(11-20) NiAs-type CrSb surface in P63/mmc, 8.0 Å film by PBE → ⟨dNN⟩ 2.699 Å, film thickness measured between the outermost atomic centers 6.298 Å, minimum nearest-neighbour distance 2.682 Å
(110) tetragonal PtNi3 surface in P4/mmm, 7.4 Å film by PBEsol → ⟨dNN⟩ 2.415 Å, film thickness measured between the outermost atomic centers 5.679 Å, minimum nearest-neighbour distance 2.343 Å
(110) rock-salt ZrN surface, 6.4 Å film by PBEsol → ⟨dNN⟩ 2.168 Å, film thickness measured between the outermost atomic centers 4.666 Å, minimum nearest-neighbour distance 2.145 Å
(11-20) rhombohedral MgCd4Se3Te2 surface in R3m, 8.8 Å film by PBEsol → ⟨dNN⟩ 2.620 Å, film thickness measured between the outermost atomic centers 7.531 Å, minimum nearest-neighbour distance 2.532 Å
ZrTa4C5 in Immm, (010) surface, 9.0 Å film by PBE → ⟨dNN⟩ 2.167 Å, film thickness measured between the outermost atomic centers 6.872 Å, minimum nearest-neighbour distance 2.055 Å
(100) tetragonal RuO2 surface in P42/mnm, 6.7 Å film by PBEsol → ⟨dNN⟩ 1.907 Å, film thickness measured between the outermost atomic centers 6.370 Å, minimum nearest-neighbour distance 1.894 Å
monoclinic PdTaNbS6 in Cm, 2D form, 1 layer by PBE+D3(BJ) → ⟨dNN⟩ 2.407 Å, vertical distance between the top and bottom atoms 3.689 Å, lattice parameter along the a axis 3.242 Å, b lattice parameter 18.09 Å
(100) monoclinic Au3CuSn4 surface in C2/m, 16.1 Å film by PBEsol → ⟨dNN⟩ 2.672 Å, film thickness measured between the outermost atomic centers 15.70 Å, minimum nearest-neighbour distance 2.542 Å